First-principles data

r2SCAN on HSE06 geometries predicts that oxygen in an interstitial position in 4H-silicon carbide (4H polytype, charge +1, spin 1/2, about Cs symmetry, nucleus: C with 4 Si at 1.87 to 1.90 Å, 3.01 Å from the atom with the most spin, mean of 2 alike) (remark: in a test radical the isotropic part was over 25% off the all-electron value) has a ¹³C isotropic hyperfine parameter a_iso of 17.1 MHz and an axial component b of the carbon-13 hyperfine tensor (A∥ = a + 2b) of 2.91 MHz.